First-principles data

formula; symmetry; theory; width of the photon-energy range with hyperbolic dispersion [eV]; interband ε_2 averaged over 800–2500 nm
Ga3MgY; I-4m2; r²SCAN; 0.00; 36
InNi2Sr2; Cmmm; r²SCAN; 0.00; 27